First-principles data

Sr2YRuO6 [P21/c] by r²SCAN => density of states effective mass for electrons 2.0 mₑ, effective conduction band density of states (300 K) 6.9e+19 cm⁻³, ΔE to next CB (same spin) 0.35 eV, mh* 3.4 mₑ, density of states effective mass of holes 4.8 mₑ, effective density of states in the valence band at 300 K 2.6e+20 cm⁻³
Zn₃Te₂Se [No. 9] by r2SCAN+rVV10 => density of states effective mass for electrons 0.12 mₑ, effective conduction band density of states (300 K) 1e+18 cm⁻³, energy offset of the second conduction band from the first 0.53 eV, mh* 0.55 mₑ, density of states effective mass of holes 1.0 mₑ, effective density of states in the valence band at 300 K 2.5e+19 cm⁻³
NH4PO2F2 [Pnma] by r2SCAN+rVV10 => density of states effective mass for electrons 0.55 mₑ, effective conduction band density of states (300 K) 1e+19 cm⁻³, energy offset of the second conduction band from the first 1.93 eV, mh* 13 mₑ, density of states effective mass of holes 14 mₑ, effective density of states in the valence band at 300 K 1.3e+21 cm⁻³
C₁₂H₁₄O₂ [No. 2] by r2SCAN+rVV10 => density of states effective mass for electrons 6.1 mₑ, effective conduction band density of states (300 K) 3.8e+20 cm⁻³, energy offset of the second conduction band from the first 0.07 eV, mh* 5.6 mₑ, density of states effective mass of holes 6.7 mₑ, effective density of states in the valence band at 300 K 4.3e+20 cm⁻³
Y₃SbO₃ [No. 12] by r²SCAN => density of states effective mass for electrons 6.5 mₑ, effective conduction band density of states (300 K) 4.2e+20 cm⁻³, energy offset of the second conduction band from the first 0.27 eV, mh* 0.34 mₑ, density of states effective mass of holes 1.4 mₑ, effective density of states in the valence band at 300 K 4.3e+19 cm⁻³
NaUI₄Cl₂ [No. 5] by r2SCAN+U => density of states effective mass for electrons 11 mₑ, effective conduction band density of states (300 K) 8.8e+20 cm⁻³, ΔE to next CB (same spin) 0.04 eV, mh* 2.6 mₑ, density of states effective mass of holes 6.8 mₑ, effective density of states in the valence band at 300 K 4.4e+20 cm⁻³
Ca4FeN4 [Ibca] by r²SCAN => density of states effective mass for electrons 8.9 mₑ, effective conduction band density of states (300 K) 6.7e+20 cm⁻³, ΔE to next CB (same spin) 0.00 eV, mh* 1.9 mₑ, density of states effective mass of holes 2.3 mₑ, effective density of states in the valence band at 300 K 8.7e+19 cm⁻³
Rb2TmYTe4 [P2/m] by r2SCAN+rVV10 => density of states effective mass for electrons 1.1 mₑ, effective conduction band density of states (300 K) 2.8e+19 cm⁻³, energy offset of the second conduction band from the first 0.01 eV, mh* 0.53 mₑ, density of states effective mass of holes 1.1 mₑ, effective density of states in the valence band at 300 K 2.7e+19 cm⁻³
K₂Al₂Sb₃ [No. 14] by r2SCAN+rVV10 => density of states effective mass for electrons 1.2 mₑ, effective conduction band density of states (300 K) 3.2e+19 cm⁻³, energy offset of the second conduction band from the first 0.00 eV, mh* 0.54 mₑ, density of states effective mass of holes 1.7 mₑ, effective density of states in the valence band at 300 K 5.4e+19 cm⁻³
NaLi₄ReO₆ [No. 12] by r²SCAN => density of states effective mass for electrons 3.6 mₑ, effective conduction band density of states (300 K) 1.7e+20 cm⁻³, energy offset of the second conduction band from the first 0.18 eV, mh* 3.7 mₑ, density of states effective mass of holes 12 mₑ, effective density of states in the valence band at 300 K 1e+21 cm⁻³
ordered BaTe₀.₇₅S₀.₂₅ [No. 47] by r2SCAN+rVV10 => density of states effective mass for electrons 0.76 mₑ, effective conduction band density of states (300 K) 1.7e+19 cm⁻³, energy offset of the second conduction band from the first 0.02 eV, mh* 0.73 mₑ, density of states effective mass of holes 0.89 mₑ, effective density of states in the valence band at 300 K 2.1e+19 cm⁻³
ThPaSbN2 [I4mm] by r²SCAN => density of states effective mass for electrons 0.86 mₑ, effective conduction band density of states (300 K) 2e+19 cm⁻³, energy offset of the second conduction band from the first 0.16 eV, mh* 0.39 mₑ, density of states effective mass of holes 2.1 mₑ, effective density of states in the valence band at 300 K 7.9e+19 cm⁻³